Crystal; Symmetry; System; Functional; Remark; Result
cubic BaSrTiZrO6; F-43m, no. 216; using the BaSrHfZrO6 cell parameters; GGA-PBEsol; -; "average nearest-neighbour interatomic distance 2.209 angstrom; avg. NN distance at the Ti site (6 neighbors) 2.014 angstrom"
half-Heusler TiPtGe; -; -; r²SCAN; without LO-TO splitting; ω_max(Γ) 248 1/cm
orthorhombic ZrTi4N5; Immm, no. 71; -; AM05; -; density of states within about 0.2 eV of the Fermi energy 0.390 states/eV per atom
tetragonal Pb2HfNbO6; I4mm, no. 107; -; GGA-PBE; doubtful: it includes the strain energy of another functional's geometry; formation energy -2.28 eV atom⁻¹
monoclinic SnGeO4; P2/c, no. 13; -1% biaxial strain parallel to (001); SCAN; doubtful; direction-averaged hole mass mh (harmonic mean) 2.071 m_0
monoclinic ScAlN2; C2/m, no. 12; -; PET-OMat-S+D3(BJ) (machine-learned potential); -; energy difference ΔE with respect to the Cm ordered configuration -14.47 meV/atom
rock-salt HfC; Fm-3m; +3.38% shear strain between [001] and [110]; LDA; -; "average nearest-neighbour interatomic distance 2.289 angstrom; minimum first-shell coordination distance d_min of Hf 2.289 angstrom; longest Hf–neighbour distance in the first coordination sphere 2.290 angstrom"
trigonal S (elemental sulfur); P3_221, no. 154; -; PET-OMAD-S+D3(BJ) (machine-learned potential); -; frequency of the lowest Γ-point optical mode (negative values denote imaginary frequencies) 38.01 1/cm
tetragonal Ge4SSe3; P4/mmm, no. 123; -; GGA-PBE; -; incompressibility 59 GPa
hexagonal WMoSe4; P-6m2, no. 187; -; rev-vdW-DF2; -; "elastic tensor component C33 50.05 GPa; elastic tensor component C44 16.97 GPa; Poisson's ratio (Hill) 0.207"
hexagonal VTaSe4; P-6m2, no. 187; -; r²SCAN; -; "density of states within about 0.2 eV of the Fermi energy 0.423 states/eV per atom; spin polarisation near the Fermi level 7.80 %; maximum local spin moment 1.138 Bohr magnetons"
orthorhombic Mn2FePtNi12; Pmmm, no. 47; +2% biaxial strain parallel to (010); GGA-PBEsol; -; "lattice parameter along the a axis 3.587 angstrom; cell length b 6.897 angstrom; length of lattice vector c 7.224 angstrom; density 9.898 g/cm3; average nearest-neighbour interatomic distance 2.470 angstrom; minimum first-shell coordination distance d_min of Fe 2.443 angstrom"